{"compound": "VMo2P3", "space_group": "R32", "method": "vdW-DF-cx", "remark": "doubtful: it includes the strain energy of another functional's geometry", "energy relative to the composition-weighted average of MoP and VP in their P-6m2 forms [meV atom⁻¹]": -7.055}